DFT results

GaN (hexagonal, P63mc) with 2.78% As occupancy on the N site (1.2×10²¹ cm⁻³) (neutral dopants in a periodic supercell, undoped r2SCAN lattice parameters, without SOC) was studied in r²SCAN (remark: not checked against measurements), where its band velocity relative to the undoped band's (corrected for the array's band folding, conduction band, at the level that one electron per dopant would reach) equals 0.99, its spectral weight kept by the unfolded band (conduction band, at the level that one electron per dopant would reach) equals 94 %, its share of the band on As (conduction band, at the level that one electron per dopant would reach) equals 0.8 % and its share of the band on the replaced atom before doping (conduction band, at the level that one electron per dopant would reach) equals 1.8 %. Within r²SCAN, a Ga atom (bonded to 4 O; 3.25 Å from the defect) at interstitial H (charge +1; as a hydroxyl; nearest metals Zn at 2.3 Å, Zn at 2.5 Å, Ga at 2.7 Å, Ga at 3.0 Å and In at 3.0 Å) in a-InGaZnO4 obtained at a quenching rate of 270 K ps⁻¹ (remark: not checked against measurements; a learned potential made the glass; without the cell's charged background, about 0.2 eV higher per unit of positive charge; with the core hole its sign may differ) is found to have an initial-state Ga 1s binding-energy shift (relative to its element's mean in the defect-free film) of -0.13 eV and an initial-state Ga 1s binding-energy shift (relative to the same atom without the defect) of 0.10 eV. a germanium dangling bond back-bonded to three germanium atoms near the interface of GeO2 with Ge(001) (1.5 Å into the Ge from interface 2, total charge 0, reaction: Ge-H + H′2 → Ge-H′ + HH′) was studied in r²SCAN (remark: one path at one site in one model; not checked against measurements), where its energy of the initial state relative to the neutral passivated site alone and H2 in the gas equals 0.22 eV, its energy of the transition state relative to the neutral passivated site alone and H2 in the gas equals 2.08 eV and its energy of the final state relative to the neutral passivated site alone and H2 in the gas equals 0.23 eV. WF6 adsorbed on a fluorinated hexagonal La2O3(0001) surface carrying 15.0 F atoms per nm² (molecular adsorption, coverage 0.83 nm⁻²) was studied in HSE06-D3//r²SCAN+rVV10 (remark: not checked against measurements; one of several forms of this termination; the surface is metastable, as it has a lower form), where its adsorption energy (negative if bound) equals -0.64 eV. An O atom (bonded to 1 In and 2 Ga; 3.53 Å from the defect) at an O vacancy (charge +2; the missing O was bonded to 2 In and 2 Ga; nearest metals Ga at 2.0 Å, Ga at 2.1 Å, In at 2.4 Å, In at 2.5 Å and Ga at 3.2 Å) in amorphous In-Ga oxide (In:Ga = 1:1) was studied in r²SCAN (remark: not checked against measurements; a learned potential made the glass; without the cell's charged background, about 0.2 eV higher per unit of positive charge; with the core hole its sign may differ), where its initial-state O 1s binding-energy shift (relative to its element's mean in the defect-free film) equals -0.08 eV and its initial-state O 1s binding-energy shift (relative to the same atom without the defect) equals 0.17 eV. Within PBEsol on HSE06 geometries, Si at the Zr position complexed with a native O interstitial (Si(Zr)–O(i)) in m-ZrO2 (spin-1/2 center with charge +1 and roughly C1 symmetry) is found to have a net spin on all the O atoms of 1.00 electrons, a net spin on all the Si atoms of -0.01 electrons and a net spin on all the Zr atoms of 0.00 electrons. C at the Al position complexed with Ga at the Al position (C(Al)–Ga(Al)) in sapphire (Al2O3) (charge 0, spin 1/2, about C1 symmetry, nucleus: O with 4 Al at 1.84 to 1.97 Å, 2.57 Å from the atom with the most spin) was studied in HSE06 (remark: this charge is never the stable one), where its principal ¹⁷O hyperfine value (smallest in size) equals -3.70 MHz, its principal ¹⁷O hyperfine value (middle in size) equals -3.90 MHz, its principal ¹⁷O hyperfine value (largest in size) equals -11.9 MHz and its core-polarization part of the isotropic ¹⁷O hyperfine coupling equals 1.70 MHz. Within optB86b-vdW, a bilayer of GaSe-type Ga2SSe (S-Ga-Ga-Se from the bottom) on PtSe2 in AbC CbbC stacking (anion positions in capital letters, lowest plane first, strained to remove the lattice mismatch) (remark: not checked against measurements) is found to have an electrostatic potential step (vacuum above minus below) of 329.2 mV.